Simulation summary

DFT-HSE06 gives magnesium on the aluminum site complexed with nitrogen on the oxygen site in θ-aluminum(III) oxide (in its lowest form at each charge) (remark: the supercell may bias an open shell's anisotropy; its two charges lie on unlike sites or axes; not checked against measurements) a (+1/0) charge transition level above the VBM at -1.5% hydrostatic volume change of 1.529 eV, a (+1/0) charge transition level above the VBM at +1.5% hydrostatic volume change of 1.542 eV, a CTL (+1/0) referenced to the valence band edge, +2% in-plane biaxial strain on (001) of 1.126 eV, a Fermi level above E<sub>V</sub> at which the stable charge state changes between +1 and 0, at -1% strain under uniaxial stress along [100] of 1.722 eV and a Fermi level above E<sub>V</sub> at which the stable charge state changes between +1 and 0, at +1% strain under uniaxial stress along [100] of 1.344 eV.